Simulation summary

* Al2Ag2Ba (space group No. 139): DFT (PBE) formation energy from the elements -0.23 eV/atom
* Zr3Y2C4 (space group No. 166): r2SCAN meta-GGA formation energy from the elements -0.78 eV/atom
* ScTe3 (space group No. 11): rev-vdW-DF2 formation energy from the elements -0.71 eV/atom
* GeSi7C8 (space group No. 6): r2SCAN meta-GGA formation energy from the elements -0.21 eV/atom
* Tl7Se2Br3 (space group No. 11): r2SCAN meta-GGA formation energy from the elements -0.69 eV/atom
* Be2SiO4 (space group I-4): r2SCAN meta-GGA formation energy from the elements -2.90 eV/atom [measured: Be2SiO4 (R-3): formation enthalpy -2149.3 kJ/mol (298.15 K)]
* LiCo2O4 (space group P2/m): r2SCAN+U formation energy from the elements -1.36 eV/atom
* RuAl6 (space group Cmcm): r2SCAN meta-GGA formation energy from the elements -0.35 eV/atom
* ThGeSe (space group No. 129): r2SCAN+rVV10 formation energy from the elements -1.45 eV/atom
* InBeF5 (space group No. 15): r2SCAN+rVV10 formation energy from the elements -3.10 eV/atom
* Al6NdLa2 (space group No. 191): r2SCAN meta-GGA formation energy from the elements -0.51 eV/atom
* Mg2CaF6 (space group No. 162): r2SCAN meta-GGA formation energy from the elements -3.97 eV/atom
* Ga2BeO4 (space group No. 122): r2SCAN meta-GGA formation energy from the elements -2.30 eV/atom
* Ir2PaNa (space group No. 225): r2SCAN meta-GGA formation energy from the elements -0.32 eV/atom
* C15 W2Zr: DFT (PBE) formation energy from the elements -0.14 eV/atom
* Au5K (space group No. 191): r2SCAN meta-GGA formation energy from the elements -0.25 eV/atom
* Pd3Hf (space group No. 194): r2SCAN meta-GGA formation energy from the elements -0.86 eV/atom
* KPbOF (space group P4/nmm): r2SCAN+rVV10 formation energy from the elements -2.02 eV/atom
* Pd2ScSb (space group No. 225): r2SCAN meta-GGA formation energy from the elements -0.85 eV/atom
* TiFeBa2O6 (space group No. 123): r2SCAN+U formation energy from the elements -2.77 eV/atom
* half-Heusler PtMgSb (space group No. 216): r2SCAN+rVV10 formation energy from the elements -0.76 eV/atom
* technetium trioxide fluoride (space group No. 36): r2SCAN+rVV10 formation energy from the elements -1.60 eV/atom
* KHoC2O6 (space group No. 15): r2SCAN meta-GGA formation energy from the elements -2.34 eV/atom
* wurtzite boron monophosphide: r2SCAN meta-GGA formation energy from the elements -0.47 eV/atom [measured: BP (phase not stated): formation enthalpy -27.6 kcal/mol, or -0.598 eV/atom (298 K, crystalline, fluorine bomb calorimetry)]
* KLiO2 (space group Cmme): r2SCAN+rVV10 formation energy from the elements -1.39 eV/atom
* Cu4Dy3Ge4 (space group No. 71): r2SCAN meta-GGA formation energy from the elements -0.70 eV/atom
* ZnCs2O2 (space group No. 139): r2SCAN meta-GGA formation energy from the elements -1.40 eV/atom
* Sr2SiS4 (space group P21/m): r2SCAN meta-GGA formation energy from the elements -1.82 eV/atom
* Lu3SbS6 (space group No. 146): r2SCAN+rVV10 formation energy from the elements -1.78 eV/atom
* CdCa2As2 (space group No. 36): r2SCAN meta-GGA formation energy from the elements -1.12 eV/atom
* HfTh2Te3S3 (space group No. 189): r2SCAN+rVV10 formation energy from the elements -1.60 eV/atom
* PtTe (space group No. 166): r2SCAN+D4 formation energy from the elements -0.38 eV/atom